First-principles data

crystal, method, remark, energy difference between substitutional F and the most stable state of F there [eV], energy of the F–vacancy pair on the Ru lattice sites above the F ground-state configuration there [eV], "relative energy of interstitial F, referenced to the most stable F state there [eV]"
F diffusion along the Σ13 (31-40)[0001] symmetric tilt grain boundary in hcp Ru, PBEsol, the same calculation in r2SCAN missed its lab check, 0.00, 1.05, 0.15